Computed values

Q: What does DFT (PBEsol) give for Sr2HfTiO6 (P4/mmm) (remark: doubtful)?
A: The CBM effective mass is 0.66 m_e.

Q: What does PBE+D3(BJ) give for W2MoReS8 (Pmm2) (under biaxial strain of -0.75% in the (010) plane)?
A: The density of states N(E) averaged over approximately EF ± 0.4 eV is 0.228 states/eV per atom.

Q: What does DFT-LDA give for Mg2ZnO3 (P-3m1) (+0.8% [1-100] uniaxial strain) (remark: doubtful)?
A: The hole eff. mass (directional harmonic avg.) is 1.197 m_e.

Q: What does DFT-LDA give for HgTiO3 (mercury titanate) (Imma)?
A: The CBM effective mass is 0.44 m_e.

Task: estimate the SevenNet-0+D3(BJ) (machine-learned potential) result for HfZrGe2O8 (I-4m2).
Answer: lowest optical-branch frequency at the BZ center (negative for an imaginary mode) 93.75 cm⁻¹

Task: estimate the DFT (PBE) result for CdMgSSe (P3m1) ((0001) plane strained biaxially by +1.5%, remaining dimensions unchanged).
Answer: ⟨dNN⟩ 2.546 Å, minimum distance from Mg to its nearest neighbors 2.481 Å and maximum first-shell bond length around magnesium 2.613 Å

Q: What does PET-OMAD-S (machine-learned potential) give for In4PAs3 (P-43m) (+1.6% [111] uniaxial strain) (remark: without LO-TO splitting)?
A: The top zone-centre optical mode is 293 cm⁻¹.

Task: estimate the RPBE result for MoBiI (P-6m2).
Answer: calculated VBM–CBM gap 0.00 eV

Task: estimate the r²SCAN+rVV10 result for a sheet of Bi2ScIn3Sb2Te12 (remark: doubtful).
Answer: E_vac − E_VBM 5.37 eV

Task: estimate the DFT (PBE) result for Ru3Rh2Al5 (P4/mmm) (under biaxial strain of -1% in the (100) plane) (remark: doubtful: the k-mesh, or the interpolation on it, may be too coarse).
Answer: density of states at the Fermi level 0.570 states/eV per atom

Task: estimate the MACE-MPA-0 (machine-learned potential) result for Na2Pt (P6_3/mmc) (under biaxial strain of +1% in the (10-10) plane) (remark: without LO-TO splitting).
Answer: top zone-centre optical mode 214 cm⁻¹

Task: estimate the rVV10 result for Mg14CuMnO16 (P4/mmm) (under biaxial strain of -0.8% in the (001) plane).
Answer: density of states N(E) averaged over approximately EF ± 0.4 eV 0.111 states/eV per atom, spin polarization P close to the Fermi level 41.95 % and largest single-site spin moment (m_max) 3.665 μB

Q: What does rigid-ion Morse (force field) give for rutile germania (P4_2/mnm) (under biaxial strain of -0.5% in the (001) plane)?
A: The strain energy is 0.748 meV/atom and the mean in-plane normal stress in the tension-positive convention is -2.577 GPa.

Task: estimate the HSEsol result for InAlN2 (P3m1).
Answer: calculated VBM–CBM gap 1.69 eV
Experiment gives Al0.5In0.5N (alloy, wurtzite, P63mc) an optical gap of 2.56 eV (film, sputtered on sapphire, degenerate n-type 10^20-10^21 cm-3, Burstein-Moss shifted).

Q: What does DFT (PBE) give for GaCrP (P-62m) (lattice parameters set to TiCrP values)?
A: The calculated VBM–CBM gap is 0.00 eV.

Q: What does DFT (PBE) give for CoFe (R-3m) (at 7.5 GPa)?
A: The volumetric mass density is 8.735 g/cm3, the ⟨dNN⟩ is 2.484 Å and the shortest distance between cobalt and a neighbouring atom is 2.484 Å.
In experiments on CoFe (wairauite, Pm-3m) at ambient pressure, the density is 8.23 g/cm³ (calculated from X-ray cell).